## Ga2PSb (R3m), (11-20) face, 6.2 Å thick film
PBE+D4 results
conduction band minimum below the vacuum level: 4.73 eV

## BiSbSe3 (R3m), freestanding sheet, layer number N = 1
HSE06 hybrid DFT results
remark: doubtful
conduction band minimum below the vacuum level: 4.77 eV

## rock salt NaCl, (001) face, 14.0 Å thick film
DFT (PBE) results
conduction band minimum below the vacuum level: 1.74 eV
measured: NaCl (Fm-3m): electron affinity = 0.5 eV (single crystal, from Ag vacuum threshold minus Ag contact barrier, internal photoemission threshold)

## FeO (P42/mmc), (101) face, 4.9 Å thick film
LDA+U results
remark: not the ground state; doubtful
conduction band minimum below the vacuum level: 5.01 eV